DFT results

Formula, Space group, observed, Method, Result
NiBe, Pm-3m, density 6.252 g/cm³ (X-ray density), r²SCAN, ρ 6.49 g/cc; formation energy with respect to competing phases -80 meV per atom; E_coh per atom 4.68 eV per atom; D(EF) 0.53 per eV per atom
BaMgSn₂Te₂O₁₂, "P312, no. 149", -, r²SCAN, ρ 5.70 g/cc; formation energy with respect to competing phases 35 meV per atom; E_coh per atom 4.56 eV per atom